BaSrCl4 (P4/mmm); DFT (PBEsol); total (electronic + ionic) dielectric constant: 7.8
1T-MnTe2; rev-vdW-DF2; lowest Γ-point phonon frequency excluding acoustic modes (imaginary reported as negative): 98.11 cm-1